Simulation summary

We ran r²SCAN on Cs$_5$AuO$_2$Te in P4/mmm, no. 123 and found that its median energy of the optical transitions is 6.072 eV. When CaCdMo$_2$O$_8$ in I$\bar{4}$, no. 82 (on the lattice of SrCaMo2O8) is calculated with SCAN, the median energy of the optical transitions is 7.402 eV. When scheelite lutetium orthovanadate is calculated with MS1, the median energy of the optical transitions is 6.842 eV. We ran SCAN on indium monotelluride-I (+2.4% uniaxial strain along [001]) and found that its median energy of the optical transitions is 3.178 eV. When Al$_3$B$_3$N$_3$SbP$_2$ in P31m, no. 157 (+1.5% biaxial strain in the (0001) plane, other dimensions held) is calculated with r²SCAN, the median energy of the optical transitions is 5.773 eV, the energy relative to the unstrained cell is 6.938 meV/atom and the mean in-plane stress, positive in tension is 5.973 GPa. We ran r²SCAN on HfZrSi$_2$C$_4$ in P3m1, no. 156 and found that its median energy of the optical transitions is 4.159 eV. We ran HSE06+BSE on cubic lead zirconate in Pm$\bar{3}$m, no. 221 and found that its median energy of the optical transitions is 5.807 eV. When Al4CO4 in Cmc21 (-1% uniaxial strain along [100]) is calculated with HSE06+BSE, the median energy of the optical transitions is 8.603 eV. We ran mTASK on zinc telluride in P4$_2$/mnm, no. 136 and found that its median energy of the optical transitions is 5.811 eV. We ran PBEsol on TlVF$_8$ in Amm2, no. 38 (on the lattice of TlNbF8) and found that its median energy of the optical transitions is 5.402 eV. When LaIn$_2$BiSe$_4$ in P2/m, no. 10 (+2.4% biaxial strain in the (010) plane) is calculated with LAK, the median energy of the optical transitions is 3.403 eV, the energy relative to the unstrained cell is 7.428 meV/atom and the mean in-plane stress, positive in tension is 1.468 GPa. When Mg2CuGaSe4 in I-4 (at 4 GPa) is calculated with r²SCAN, the median energy of the optical transitions is 6.204 eV. We ran r²SCAN on Y2Ga4AlInN8 in Amm2 and found that its median energy of the optical transitions is 6.533 eV. When ordered Cd$_{0.75}$Hg$_{0.25}$S in Amm2, no. 38 (+0.75% biaxial strain in the (010) plane) is calculated with mBJ, the median energy of the optical transitions is 6.836 eV. When calcium hexafluorosilicate in R$\bar{3}$, no. 148 (+2% uniaxial strain along [0001], other dimensions held) is calculated with PBEsol, the median energy of the optical transitions is 16.36 eV and the uniaxial stress, positive in tension is 0.897 GPa. When Ag$_2$BiSbS$_2$Cl$_4$ in Amm2, no. 38 is calculated with rev-vdW-DF2, the median energy of the optical transitions is 4.285 eV. When chalcopyrite AgGaSe2 in I-42d is calculated with r²SCAN, the median energy of the optical transitions is 4.839 eV. We ran PBEsol on chalcopyrite copper gallium diselenide (-0.8% biaxial strain in the (110) plane) and found that its median energy of the optical transitions is 3.138 eV, its energy relative to the unstrained cell is 1.178 meV/atom and its mean in-plane stress, positive in tension is -1.046 GPa. We ran PBEsol on Sn$_2$LaTaO$_6$ in R$\bar{3}$, no. 148 and found that its median energy of the optical transitions is 5.686 eV and its hole mass (harmonic mean over directions) is 0.666 m_e. We ran HSE12s on LiBi$_2$NbO$_6$ in R3, no. 146 (R3 order with 71% unlike pairs) (remark: doubtful: a label or description may not fit the structure that was computed) and found that its median energy of the optical transitions is 7.275 eV. When tantalum pentoxide in C2/m, no. 12 (+1.5% shear strain between [001] and [010]) is calculated with r²SCAN (remark: doubtful: it relaxed to a cell whose proportions differ from the given one's by over 8%), the median energy of the optical transitions is 7.914 eV, the energy relative to the unstrained cell is 0.271 meV/atom and the shear stress is 0.326 GPa. We ran r²SCAN on Li2TlAsS4 in I-42m (+1% biaxial strain in the (100) plane) and found that its median energy of the optical transitions is 5.913 eV, its energy relative to the unstrained cell is 0.636 meV/atom and its mean in-plane stress, positive in tension is 0.428 GPa. When AuRhO$_2$ in R$\bar{3}$m, no. 166 (+3.6% shear strain between [1-100] and [0001]) is calculated with mBJ, the median energy of the optical transitions is 4.349 eV. We ran mBJ on BaMg3Ge8O20 in Pm and found that its median energy of the optical transitions is 12.44 eV. We ran r²SCAN on ZnGaNO in Pca2$_1$, no. 29 and found that its median energy of the optical transitions is 8.178 eV. We ran r²SCAN+D3(BJ) on Rn in Fm-3m and found that its median energy of the optical transitions is 9.749 eV. We ran B1WC on silver indium telluride in Pmc2$_1$, no. 26 and found that its median energy of the optical transitions is 4.406 eV. When antimony sulfobromide in P3m1, no. 156 is calculated with r²SCAN, the median energy of the optical transitions is 4.231 eV. We ran GW (G₀W₀@HSE06) on Pb$_3$CdSe$_4$ in Amm2, no. 38 (at 2 GPa) and found that its median energy of the optical transitions is 3.376 eV. We ran r²SCAN on CaTiNb2O8 in I-4m2 (on the lattice of CaZrNb2O8) and found that its median energy of the optical transitions is 6.363 eV. When PbTe in P63/mmc (+2% uniaxial strain along [0001], other dimensions held) is calculated with TASK, the median energy of the optical transitions is 3.344 eV. When ZnLuAlSe$_4$ in I$\bar{4}$, no. 82 (at 1 GPa) is calculated with r²SCAN, the median energy of the optical transitions is 5.467 eV.